Task: estimate the r2SCAN meta-GGA result for SiC (Pnma, orthorhombic).
Answer: energy separation to the next conduction band at the CBM 0.04 eV, minimum VB1–VB2 splitting over states near the VBM 0.00 eV, hole effective mass in the lightest direction 0.79 m₀, highest hole effective mass in any crystal direction 2.69 m₀, absolute VBM offset between spin channels 0.00 eV and vertical energy spacing from the valence band edge to the next band below 0.02 eV
In the lab, SiC (phase not stated) shows a hole mass of 1 m_e.

Task: estimate the r2SCAN+rVV10 result for GeSi2O6 (C2, monoclinic).
Answer: energy separation to the next conduction band at the CBM 3.78 eV, minimum VB1–VB2 splitting over states near the VBM 0.08 eV, hole effective mass in the lightest direction 3.34 m₀, highest hole effective mass in any crystal direction 12 m₀, absolute VBM offset between spin channels 0.00 eV and vertical energy spacing from the valence band edge to the next band below 0.32 eV